With HSE06 on r2SCAN geometries, we obtain for a Zn atom (bonded to 4 O; 3.86 Å from the defect) at an O vacancy holding one H (charge +1; as H on metal; the missing O was bonded to 3 In and 1 Ga; nearest metals Ga at 1.8 Å, In at 2.4 Å, In at 2.5 Å, In at 2.5 Å and Ga at 3.6 Å) in amorphous In-Ga-Zn-O (In:Ga:Zn = 2:1:2) (remark: such values missed their lab check; a learned potential made the glass) a C_Q (e²qQ/h) of ⁶⁷Zn of 18.7 MHz. Calculations on a Zn atom (bonded to 4 O; 3.23 Å from the defect) at interstitial H (charge -1; as H on metal; nearest metals In at 1.9 Å, In at 1.9 Å, Ga at 2.8 Å, Ga at 2.8 Å and Zn at 3.2 Å) in a-InGaZnO<sub>4</sub> with r2SCAN (remark: such values missed their lab check; a learned potential made the glass; usually not the lowest form at this charge; includes a lasting rearrangement of the glass) yield a C_Q (e²qQ/h) of ⁶⁷Zn of 33.0 MHz and a quadrupolar asymmetry parameter η<sub>Q</sub> of 0.71. With r2SCAN, we obtain for a Zn atom (bonded to 4 O; to 5 O without the defect; 3.60 Å from the defect) at interstitial H (charge -1; as a hydroxyl; nearest metals Zn at 2.4 Å, Zn at 2.7 Å, In at 2.7 Å, In at 2.7 Å and In at 2.8 Å) in amorphous In-Ga-Zn-O (In:Ga:Zn = 1:3:6) (remark: such values missed their lab check; a learned potential made the glass; metals trap two of the electrons, and in HSE06 such forms are almost never as stable as charge +1; includes a lasting rearrangement of the glass) a C_Q (e²qQ/h) of ⁶⁷Zn of 55.0 MHz and a quadrupolar asymmetry parameter η<sub>Q</sub> of 0.49. With LAK on r2SCAN geometries, we obtain for a Zn atom (bonded to 5 O; 2.55 Å from the defect) at interstitial H (charge +1; as a hydroxyl; nearest metals Ga at 2.4 Å, Zn at 2.5 Å, Ga at 2.5 Å, Ga at 2.8 Å and In at 2.9 Å) in amorphous In-Ga-Zn-O (In:Ga:Zn = 2:2:1) (remark: such values missed their lab check; a learned potential made the glass; includes a lasting rearrangement of the glass) a C_Q (e²qQ/h) of ⁶⁷Zn of 15.5 MHz. Calculations on a Zn atom (bonded to 5 O at 1.94 to 2.17 Å) in amorphous In-Ga-Zn-O (In:Ga:Zn = 1:1:2) (defect-free, quenched sample 1) with r2SCAN with semicore states (remark: such values missed their lab check; a learned potential made the glass; the sign means little, as η is near 1) yield a C_Q (e²qQ/h) of ⁶⁷Zn of 24.2 MHz. Calculations on a Zn atom (bonded to 4 O; 3.55 Å from the defect) at interstitial H (charge -1; as a hydroxyl; nearest metals Zn at 2.4 Å, Zn at 2.5 Å, In at 2.6 Å, In at 2.6 Å and In at 3.1 Å) in amorphous In-Ga-Zn-O (In:Ga:Zn = 5:1:6) with HSE06 on r2SCAN geometries (remark: such values missed their lab check; a learned potential made the glass; it may ionize in a larger cell; metals trap two of the electrons, and in HSE06 such forms are almost never as stable as charge +1; includes a lasting rearrangement of the glass) yield a C_Q (e²qQ/h) of ⁶⁷Zn of -21.5 MHz. With HSE06 on r2SCAN geometries, we obtain for a Zn atom (bonded to 4 O at 1.91 to 2.00 Å) in amorphous In-Ga-Zn oxide (In:Ga:Zn = 4:2:3) (defect-free, quenched sample 2) (remark: such values missed their lab check; a learned potential made the glass) a C_Q (e²qQ/h) of ⁶⁷Zn of 20.4 MHz. Calculations on a Zn atom (bonded to 4 O; 3.97 Å from the defect) at interstitial H (charge +1; as a hydroxyl; nearest metals Zn at 2.4 Å, Zn at 2.6 Å, In at 2.6 Å, In at 2.8 Å and In at 3.0 Å) in amorphous In-Zn-O with In:Zn = 1:1 with r2SCAN (remark: such values missed their lab check; a learned potential made the glass) yield a C_Q (e²qQ/h) of ⁶⁷Zn of 16.7 MHz and a quadrupolar asymmetry parameter η<sub>Q</sub> of 0.75. Calculations on a Zn atom (bonded to 4 O; 2.92 Å from the defect) at an O vacancy (charge +2; the missing O was bonded to 2 In and 1 Zn; nearest metals In at 2.3 Å, Zn at 2.3 Å, In at 2.7 Å, Zn at 2.8 Å and Zn at 2.9 Å) in amorphous In-Zn oxide (In:Zn = 1:3) with HSE06 on r2SCAN geometries (remark: such values missed their lab check; a learned potential made the glass) yield a C_Q (e²qQ/h) of ⁶⁷Zn of -24.2 MHz. With r2SCAN, we obtain for a Zn atom (bonded to 6 O; to 4 O without the defect; 2.66 Å from the defect) at interstitial H (charge -1; as a hydroxyl; nearest metals Zn at 2.2 Å, Zn at 2.7 Å, In at 2.7 Å, Zn at 2.7 Å and Zn at 2.8 Å) in amorphous In-Ga-Zn-O (In:Ga:Zn = 1:1:4) (remark: such values missed their lab check; a learned potential made the glass; it may ionize in a larger cell; metals trap two of the electrons, and in HSE06 such forms are almost never as stable as charge +1; the sign means little, as η is near 1) a C_Q (e²qQ/h) of ⁶⁷Zn of 23.6 MHz and a quadrupolar asymmetry parameter η<sub>Q</sub> of 0.94. With LAK on r2SCAN geometries, we obtain for a Zn atom (bonded to 5 O; 3.92 Å from the defect) at interstitial H (charge +1; as a hydroxyl; nearest metals Zn at 2.4 Å, Ga at 2.4 Å, In at 2.4 Å, Ga at 2.8 Å and In at 2.8 Å) in amorphous In-Ga-Zn-O (In:Ga:Zn = 1:2:1) (remark: such values missed their lab check; a learned potential made the glass) a C_Q (e²qQ/h) of ⁶⁷Zn of -17.0 MHz. With LAK on r2SCAN geometries, we obtain for a Zn atom (bonded to 4 O; 3.93 Å from the defect) at an O vacancy holding one H (charge -1; as H on metal; the missing O was bonded to 2 Ga and 1 Zn; nearest metals Ga at 1.7 Å, Zn at 1.8 Å, Ga at 2.5 Å, Zn at 3.1 Å and Zn at 3.3 Å) in amorphous Ga-Zn-O with Ga:Zn = 1:5 (remark: such values missed their lab check; a learned potential made the glass; metals trap two of the electrons, and in HSE06 such forms are almost never as stable as charge +1) a C_Q (e²qQ/h) of ⁶⁷Zn of 26.9 MHz. With LAK on r2SCAN geometries, we obtain for a Zn atom (bonded to 4 O at 1.88 to 2.11 Å) in amorphous In-Ga-Zn-O (In:Ga:Zn = 3:1:1) (defect-free, quenched sample 2) (remark: such values missed their lab check; a learned potential made the glass) a C_Q (e²qQ/h) of ⁶⁷Zn of 25.6 MHz. With LAK on r2SCAN geometries, we obtain for a Zn atom (bonded to 4 O at 1.91 to 2.21 Å) in amorphous In-Ga-Zn-O (In:Ga:Zn = 2:1:1) (defect-free, quenched sample 5) (remark: such values missed their lab check; a learned potential made the glass) a C_Q (e²qQ/h) of ⁶⁷Zn of 30.7 MHz. Calculations on a Zn atom (bonded to 4 O; 2.52 Å from the defect) at interstitial H (charge -1; as H on metal; nearest metals Ga at 1.5 Å, Zn at 2.5 Å, In at 2.5 Å, Ga at 3.0 Å and Zn at 3.4 Å) in amorphous In-Ga-Zn-O (In:Ga:Zn = 1:3:2) with r2SCAN (remark: such values missed their lab check; a learned potential made the glass; usually not the lowest form at this charge) yield a C_Q (e²qQ/h) of ⁶⁷Zn of -9.4 MHz and a quadrupolar asymmetry parameter η<sub>Q</sub> of 0.50. Calculations on a Zn atom (bonded to 4 O at 1.92 to 2.02 Å) in amorphous Ga-Zn-O with Ga:Zn = 1:1 (defect-free, quenched sample 1) with LAK on r2SCAN geometries (remark: such values missed their lab check; a learned potential made the glass) yield a C_Q (e²qQ/h) of ⁶⁷Zn of 11.2 MHz.